DFT results

r2SCAN predicts that the symmetric tilt grain boundary in hcp Hf with tilt axis [1-210] and grain boundary plane (10-14) has a shortest Hf-Hf distance of 2.79 Å.
r2SCAN predicts that the Σ3 (55-1)/(117)[1-10] asymmetric tilt grain boundary in rock-salt HfN has a shortest Hf-Hf distance of 3.06 Å, a shortest Hf-N distance of 2.10 Å and a shortest N-N distance of 2.79 Å.
rev-vdW-DF2 gives monoclinic Hf7P4 in C2/m, #12 a shortest Hf-Hf distance of 3.007 Å and a shortest Hf-P distance of 2.557 Å.